SrRuO3 (Cm), (100) surface, ending in Ru over Sr, from the bulk band edges by r2SCAN meta-GGA => VBM depth below vacuum 3.87 eV
AuAlS2 (P63/mmc), (10-11) surface, ending in half a plane of Al over S, from the bulk band edges by r2SCAN meta-GGA => EA 4.03 eV
(10-10)-oriented delta-MoN surface (#186), 2 N termination above 2 Mo by r2SCAN meta-GGA => electron work function 4.39 eV [measured: MoN (phase not stated): work function = 5.33 eV (capacitor top electrode material)]
MgMn2O4 (I41/amd), Mg and Mn on each other's sites, charge: 0 by r2SCAN+U => defect formation energy E$_{form}$ of a closely spaced antisite pair 0.76 eV
Ga$_2$SnI$_6$ (#146) by HSE06 hybrid DFT => calculated monolayer bandgap E$_g$ 3.05 eV
(0 0 1)-oriented Li$_6$Nb$_2$O$_7$ surface (#2), Li termination above O, from the bulk band edges by HSE06 hybrid DFT (remark: The ionisation energy lies outside the usual range, so it may be wrong) => VBM depth below vacuum 2.21 eV
CoW2Cl10 (Cc) by r2SCAN+U+rVV10 => local magnetic moment on Co -2.63 Bohr magnetons
CaGeO3 (P-1), interstitial H by r2SCAN with HSE06 band edges => (-/+) level relative to the valence band maximum 4.09 eV, (-/+) level's depth below the conduction band minimum 1.13 eV
Cd2SiAs4 (Pnma), interstitial H, in the growth that favours it most by r2SCAN with HSE06 band edges => formation energy at the VBM for charge state +1 1.46 eV, formation energy at the VBM for charge state -1 1.78 eV
Ca3BN3 (P4/mmm), N on B's site by HSE06 hybrid DFT (remark: further charges may be stable) => (-/0) level relative to the valence band maximum 1.24 eV, (-/0) level's depth below the conduction band minimum 0.09 eV
wurtzite AlN (P63mc), Ge on Al's site next to Mg on Al's site by HSE06 hybrid DFT => total magnetization for charge state q = +1 1 Bohr magnetons, total magnetization for charge state q = 0 0 Bohr magnetons, total magnetization for charge state q = -2 0 Bohr magnetons
K$_6$Si$_2$O$_7$ (#14), F$_{\mathrm{O}}$, on the 4e position, fractional coordinates 0.01, 0.21, 0.43 by r2SCAN with HSE06 band edges => number of unpaired electrons in the +1 charge state 0.00, number of unpaired electrons in the 0 charge state 1, number of unpaired electrons in the -1 charge state 0.00